First-principles data

1. (10-10) hexagonal Au6SrBa2 surface in P6/mmm, 7.1 Å thick film: r²SCAN+SOC mean density of states in a window of roughly ±0.2 eV centred on E_F 0.278 states/eV per atom
2. (11-20) hexagonal Cr4GeC2As surface in P-6m2, 7.3 Å thick film: TM mean density of states in a window of roughly ±0.2 eV centred on E_F 0.754 states/eV per atom, electron spin polarization in an energy window around E_F 20.33 %, largest local spin magnetic moment μ_spin 2.029 μB
3. (11-20) rhombohedral Ti12Zr6O surface in R-3m, 9.0 Å thick film: PBEsol mean density of states in a window of roughly ±0.2 eV centred on E_F 1.264 states/eV per atom
4. rhombohedral SnPd2Ti2 in R-3m: MS0 mean density of states in a window of roughly ±0.2 eV centred on E_F 0.503 states/eV per atom, electron spin polarization in an energy window around E_F 65.04 %, largest local spin magnetic moment μ_spin 0.857 μB
5. (10-11) trigonal PdRhIr surface in P-3m1, 9.2 Å thick film: PBEsol mean density of states in a window of roughly ±0.2 eV centred on E_F 1.431 states/eV per atom
6. MoRu2Al in P4/mmm, (110) surface, 8.4 Å film: LDA mean density of states in a window of roughly ±0.2 eV centred on E_F 0.801 states/eV per atom
7. Mn3B2 in P4/mbm: PBEsol mean density of states in a window of roughly ±0.2 eV centred on E_F 0.806 states/eV per atom, electron spin polarization in an energy window around E_F 30.50 %, polycrystalline shear modulus in the Voigt-Reuss-Hill approximation 173.1 GPa, polycrystalline Young's modulus (Hill) 433.2 GPa, C11 505.9 GPa, C12 169.3 GPa
8. Sc3Zn2Ga in P-3m1: PBEsol mean density of states in a window of roughly ±0.2 eV centred on E_F 0.788 states/eV per atom, polycrystalline shear modulus in the Voigt-Reuss-Hill approximation 48.24 GPa, polycrystalline Young's modulus (Hill) 121.8 GPa, C11 173.0 GPa, C12 51.82 GPa, C13 32.39 GPa